Computed values

[r²SCAN] Heusler Co2TiAl (space group Fm-3m): minimum Co–Al interatomic distance = 2.52 Å, minimum Co–Ti interatomic distance = 2.52 Å
[r2SCAN+rVV10] C2H7N4O5PZn (space group P21/c): bulk modulus (K) = 36.5 GPa
[r²SCAN] TaPd14Cu (space group P4/mmm): ε′(633 nm) = -12, dielectric loss factor ε″ at 633 nm wavelength = 23
[r²SCAN] Ag2MgSnS4 (space group P-42m, no. 111): ratio of bulk modulus to shear modulus = 3.74, longitudinal speed of sound = 4.28 km/s, S-wave velocity V_S = 1.90 km/s, average sound speed v_avg = 2.15 km/s, characteristic Debye temperature Θ = 222 K, κ_min = 0.54 W m⁻¹ K⁻¹
[r²SCAN] PrAgAl2 (space group R-3m, no. 166): shear modulus of elasticity = 42.5 GPa, Young modulus = 109 GPa, Poisson's coefficient ν = 0.28, calculated density = 6.05 g/cm3, bulk modulus (K) = 82.6 GPa, universal anisotropy index (5G_V/G_R + K_V/K_R − 6) = 0.12
[r²SCAN] PrMo6S8 (space group R-3): elastic constant C11 = 130 GPa, elastic constant C12 = 51.6 GPa, elastic constant C13 = 62.1 GPa, elastic constant C33 = 245 GPa, elastic constant C44 = 52.5 GPa, elastic constant C14 = 11.3 GPa
[r²SCAN] MoCrAl (space group I4mm, no. 107): bare Drude plasma energy = 2.45 eV, lowest of the three principal unscreened plasma energies = 2.02 eV, energy of the lowest plasmon mode = 19.65 eV, solar-weighted absorptance of an optically thick sample = 45 %, visible light transmittance of a 10 nm film = 14 %, width of the hyperbolic frequency range = 0.00 eV
[r²SCAN] Ti6AuIn (space group Pm-3): mean atomic volume = 17.2 A^3/atom